MgZn4S5 (I-4), (100) face, slab thickness = 4.3 Å / MACE-MPA-0 (machine-learned potential) / E_surf 0.62 J/m2
PbSiC2 (P-4m2), neutral point defect V_Si, relative to the pure elements, supercell of 32 atoms / MACE-MPA-0 (machine-learned potential) / energy of formation 6.41 eV
InGaAlN3 (P21) / PET-OMAD-S+D3(BJ) (machine-learned potential) / Debye characteristic temperature from elastic data 557.2 K
Mg4HfN4 (P-43m), neutral point defect Mg_i, 36 atoms/cell / PBEsol / largest atomic shift in the host crystal 2.419 angstrom